DFT results

compound	system	theory	result
an isolated pair of neutral W and Hg atoms	lowest electronic state found, positive if the Hg end is positive	scalar-relativistic r2SCAN	dipole at 1.6 Å internuclear separation 0.09 D; dipole at 1.8 Å internuclear separation 0.95 D; dipole at 2 Å internuclear separation -0.37 D; dipole at 2.2 Å internuclear separation -0.40 D; dipole at 2.4 Å internuclear separation -0.37 D; dipole at 2.6 Å internuclear separation -0.30 D
gaseous Zn(CH2SiMe3)Cl	-	PBE0-D3(BJ)	permanent dipole moment 2.81 D; ε_HOMO -7.96 eV; calculated ΔE_HOMO-LUMO 7.24 eV; zero-point vibrational energy (ZPVE) 363.7 kJ mol⁻¹; molar entropy under standard conditions of pressure, 298 K 454 J/(mol K); strongest infrared absorption peak, harmonic wavenumber 869 cm^-1